At the WC level, tetragonal PdCo2Ni (P4/mmm, #123) shows a density of states within about 0.2 eV of the Fermi level of 1.290 states/eV per atom, a mean Fermi velocity of 2.823 10⁵ m/s, a spin polarisation near the Fermi level of -74.65 % and a largest spin moment on one atom of 1.834 μB. At the DFT-r2SCAN level, rhombohedral SiSn (R-3m, #166) shows a density of states within about 0.2 eV of the Fermi level of 0.190 states/eV per atom and a mean Fermi velocity of 4.543 10⁵ m/s. According to DFT-PBE, PbCdH4 (P4/mmm) has a density of states within about 0.2 eV of the Fermi level of 0.117 states/eV per atom. At the DFT-PBE level, ZrTi2TaVN5 (Imm2) (-1.5% uniaxial strain along [001]) shows a density of states within about 0.2 eV of the Fermi level of 0.517 states/eV per atom, a spin polarisation near the Fermi level of 18.00 %, a largest spin moment on one atom of 1.049 μB, an energy relative to the unstrained cell of 2.724 meV/atom and a uniaxial stress, positive in tension of -5.706 GPa. According to DFT-PBEsol, tetragonal Ca2MoFeSi2 (P-4m2, #115) has a density of states within about 0.2 eV of the Fermi level of 0.674 states/eV per atom, a spin polarisation near the Fermi level of 25.07 % and a largest spin moment on one atom of 2.088 μB. At the DFT (LDA) level, monoclinic Ni2GeSi (P2_1, #4) (+2.4% biaxial strain in the (001) plane) shows a density of states within about 0.2 eV of the Fermi level of 0.378 states/eV per atom. At the DFT-r2SCAN level, Co2Si (P63/mmc) shows a density of states within about 0.2 eV of the Fermi level of 0.780 states/eV per atom. According to revPBE, tetragonal Mo2P (I4_1/amd, #141) has a density of states within about 0.2 eV of the Fermi level of 1.375 states/eV per atom. Experiment gives Al (Fm-3m) a shear modulus of 26 GPa (fcc), a Young's modulus of 69 GPa (bulk), a C11 of 108 GPa (fcc) and a C12 of 61.3 GPa (cubic, single crystal, 298 K). According to DFT-PBE, cubic Al (Fm-3m, #225) has a density of states within about 0.2 eV of the Fermi level of 0.395 states/eV per atom, a mean Fermi velocity of 15.12 10⁵ m/s, a shear modulus (Hill average) of 30.92 GPa, a Young's modulus (Hill average) of 81.93 GPa, an elastic constant C11 of 113.2 GPa and an elastic constant C12 of 60.31 GPa. At the TPSS level, tetragonal Sb2S2Te (I4/mmm, #139) (at 3 GPa) (remark: doubtful) shows a density of states within about 0.2 eV of the Fermi level of 0.116 states/eV per atom. According to WC, orthorhombic Hg2PbSe2Te (Immm, #71) has a density of states within about 0.2 eV of the Fermi level of 0.325 states/eV per atom. At the DFT-r2SCAN level, antiperovskite Fe3ZnN shows a density of states within about 0.2 eV of the Fermi level of 0.670 states/eV per atom, a spin polarisation near the Fermi level of -71.93 % and a largest spin moment on one atom of 2.463 μB.